Calculated properties

RPBE//r2SCAN+rVV10 gives the reaction H(g) → H(surface) on 4H-SiC(000-1) with one H on each top C atom, after adsorbing 4.1 H per nm² (0.98 nm² surface cell) (remark: r2SCAN+rVV10 missed its lab check on metals; a rebuilt layer, which a real surface needn't reach; on the hexagonally stacked one of this polytype's two terraces) a mean reaction energy between zero coverage and this coverage of -1.87 eV.